DFT results

inverse perovskite Ba3PbO (Pm-3m), -0.8% biaxial strain in the (001) plane by r2SCAN+D3(BJ) => energy difference ΔE with respect to the unstrained lattice 1.337 meV atom⁻¹, mean in-plane stress (negative in compression) -0.707 GPa
In<sub>2</sub>Ga<sub>3</sub>N<sub>2</sub>As<sub>3</sub> (Imm2, no. 44) by PET-OMAD-S (machine-learned potential) => formation energy per atom -0.09 eV per atom